Computed values

According to r2SCAN, Cu3Ir4Sn2 in P-3m1 (remark: without LO-TO splitting) has a highest phonon wavenumber at q = 0 (without LO–TO splitting) of 209 cm-1.
According to r2SCAN+D4, BaFLiS in P4/nmm (remark: without LO-TO splitting) has a highest phonon wavenumber at q = 0 (without LO–TO splitting) of 445 cm-1.
At the PET-MAD-S 1.6 (machine-learned potential) level, chalcopyrite As2GeMg (remark: without LO-TO splitting) shows a highest phonon wavenumber at q = 0 (without LO–TO splitting) of 292 cm-1.
At the PET-OMat-S (machine-learned potential) level, hcp Co in P63/mmc (+3% [1-100]/[0001] shear strain) (remark: without LO-TO splitting) shows a highest phonon wavenumber at q = 0 (without LO–TO splitting) of 267 cm-1.
According to HSE06, Ba2CdIn in Fm-3m (with the lattice vectors of Ba2ZnIn) (remark: without LO-TO splitting) has a highest phonon wavenumber at q = 0 (without LO–TO splitting) of 95 cm-1.
At the MACE-MPA-0 (machine-learned potential) level, BaGaN in P4/nmm (remark: without LO-TO splitting) shows a highest phonon wavenumber at q = 0 (without LO–TO splitting) of 611 cm-1.
According to r2SCAN, TiS2 in Pca21 (on the lattice of HfS2) (remark: without LO-TO splitting) has a highest phonon wavenumber at q = 0 (without LO–TO splitting) of 361 cm-1.
At the PBEsol level, Pt2Si in Fm-3m (remark: without LO-TO splitting) shows a highest phonon wavenumber at q = 0 (without LO–TO splitting) of 337 cm-1.
At the r2SCAN level, Li2MgTe4Th in P2/m (remark: without LO-TO splitting) shows a highest phonon wavenumber at q = 0 (without LO–TO splitting) of 242 cm-1.
According to r2SCAN, Li2STe3Tl2 in C2 ((001) biaxial strain, ε∥ = +1%, ε⊥ = 0) (remark: without LO-TO splitting) has a highest phonon wavenumber at q = 0 (without LO–TO splitting) of 354 cm-1.
According to HSE06, chalcopyrite ZnSnN2 in I-42d (remark: without LO-TO splitting) has a highest phonon wavenumber at q = 0 (without LO–TO splitting) of 687 cm-1.
According to PBEsol, RbTlPdF3Br in Pm (+2% biaxial strain in the (001) plane) (remark: without LO-TO splitting) has a highest phonon wavenumber at q = 0 (without LO–TO splitting) of 504 cm-1.
At the MACE-MPA-0 (machine-learned potential) level, GaNiRhZr in F-43m (remark: without LO-TO splitting) shows a highest phonon wavenumber at q = 0 (without LO–TO splitting) of 198 cm-1.
According to r2SCAN, InNaTe2 in I-42d (remark: without LO-TO splitting) has a highest phonon wavenumber at q = 0 (without LO–TO splitting) of 171 cm-1.
According to r2SCAN, CdSe4TeZn4 in Imm2 (at 1.5 GPa) (remark: without LO-TO splitting) has a highest phonon wavenumber at q = 0 (without LO–TO splitting) of 234 cm-1.
According to PBEsol, Ca2GaSn in P4/mmm (remark: without LO-TO splitting) has a highest phonon wavenumber at q = 0 (without LO–TO splitting) of 215 cm-1.